Relaxed structures from a DFT study of the aqueous oxidation of the Ge-Te bond of GeH2(OH)-TeGeH3 (a cluster model of GeTe) by Br2; 3 further explicit waters, multistep oxidation

They can include metastable forms and fragments. Learned potentials proposed many of the starting structures.

The products' complex (2 Br, 2 Ge, 12 H, 4 O and 1 Te atoms, singlet), relaxed in B3LYP-D4 in a continuum of water:
21
pbc="F F F"
O 1.02 -0.297 -2.129
Ge -0.688 -0.697 -1.813
Te 0.61 1.348 1.42
Ge 0.392 3.217 -0.385
Br 3.2 0.649 0.472
Br -2.022 1.992 2.148
O -2.252 -1.346 1.522
O 1.735 -2.412 0.493
O -0.617 -1.911 -0.366
H 1.454 0.19 -1.403
H -1.541 0.451 -1.292
H -1.142 -1.538 -2.998
H -0.784 2.857 -1.307
H 0.118 4.549 0.334
H 1.719 3.261 -1.158
H -2.226 -0.391 1.743
H -2.037 -1.803 2.351
H 2.242 -1.574 0.544
H 1.73 -2.761 1.399
H -1.239 -1.678 0.421
H 0.329 -2.109 0.001
